First-principles data

[PET-OMat-S (machine-learned potential)] gamma-CuBr (F-43m): modulus of rigidity (Hill average) = 12.43 GPa, Hill-averaged Young's modulus = 34.13 GPa, c11 = 53.81 GPa, c12 = 40.33 GPa, c44 = 18.70 GPa, νH = 0.373 [observed: C11 = 43.5 GPa, C12 = 34.9 GPa, C44 = 14.7 GPa]
[MACE-MPA-0 (machine-learned potential)] BaBi2Mg2 (P-3m1, #164): modulus of rigidity (Hill average) = 19.90 GPa, Hill-averaged Young's modulus = 49.98 GPa, c11 = 64.54 GPa, c12 = 21.93 GPa, c13 = 22.66 GPa, c33 = 46.59 GPa
[PET-OMAD-S (machine-learned potential)] Ag3Cu3Sn2 (Pmm2, #25): modulus of rigidity (Hill average) = 34.96 GPa, Hill-averaged Young's modulus = 94.11 GPa
[GFN1-xTB (tight binding)] Al2AsP (P-4m2, #115): modulus of rigidity (Hill average) = 33.36 GPa, Hill-averaged Young's modulus = 86.21 GPa, c11 = 121.9 GPa, c12 = 31.89 GPa, c13 = 54.20 GPa, c33 = 97.75 GPa
[EAM (force field)] CoFe2Ni (Pmm2, #25): modulus of rigidity (Hill average) = 46.14 GPa, Hill-averaged Young's modulus = 124.8 GPa, νH = 0.352, longitudinal wave velocity of the polycrystalline aggregate = 4.912 km s⁻¹, aggregate shear-wave velocity VS = 2.347 km s⁻¹, Debye temperature ΘD from the average sound velocity = 349.5 K
[PET-OMat-S+D3(BJ) (machine-learned potential)] ClMg2P (R3m, #160): modulus of rigidity (Hill average) = 12.79 GPa, Hill-averaged Young's modulus = 34.26 GPa, c11 = 81.35 GPa, c12 = 46.48 GPa, c13 = 15.99 GPa, c33 = 38.80 GPa
[PET-OMat-S (machine-learned potential)] Bi3K4 (Cmcm, #63): modulus of rigidity (Hill average) = 7.40 GPa, Hill-averaged Young's modulus = 18.57 GPa, νH = 0.254, longitudinal wave velocity of the polycrystalline aggregate = 2.311 km s⁻¹, aggregate shear-wave velocity VS = 1.327 km s⁻¹, Debye temperature ΘD from the average sound velocity = 124.1 K
[DFT-PBE] AsCd2I (P3m1, #156): modulus of rigidity (Hill average) = 5.84 GPa, Hill-averaged Young's modulus = 15.60 GPa, c11 = 49.26 GPa, c12 = 27.94 GPa, c13 = 4.23 GPa, c33 = 12.91 GPa
[PET-OMat-S (machine-learned potential)] AgCoF6K2 (Fm-3m, #225): modulus of rigidity (Hill average) = 14.22 GPa, Hill-averaged Young's modulus = 38.95 GPa, c11 = 84.72 GPa, c12 = 32.02 GPa, c44 = 9.17 GPa, νH = 0.369
[PET-OMat-S (machine-learned potential)] BiMgSbY (P4/nmm, #129): modulus of rigidity (Hill average) = 22.29 GPa, Hill-averaged Young's modulus = 57.44 GPa, c11 = 74.03 GPa, c12 = 43.96 GPa, c13 = 26.01 GPa, c33 = 70.42 GPa
[DFT-PBE] wurtzite CdSe (P63mc): modulus of rigidity (Hill average) = 14.73 GPa, Hill-averaged Young's modulus = 39.85 GPa, c11 = 65.92 GPa, c12 = 37.71 GPa, c13 = 31.16 GPa [observed: shear modulus = 15.3 GPa, Young's modulus = 50 GPa, C11 = 74 GPa (single crystal, 298 K), C12 = 45.2 GPa (hexagonal, single crystal, constant electric field), C13 = 39.26 GPa (wurtzite, single crystal, 298 K, adiabatic)]
[MACE-MPA-0 (machine-learned potential)] Te (Pm-3m, #221): modulus of rigidity (Hill average) = 10.09 GPa, Hill-averaged Young's modulus = 28.02 GPa, c11 = 74.01 GPa, c12 = 25.84 GPa, c44 = 5.12 GPa, νH = 0.389 [observed: Te (P3121): Young's modulus = 41.4 GPa; Te (hexagonal, P3121): Poisson's ratio = 0.33; Te (trigonal, P3121): shear modulus = 16 GPa]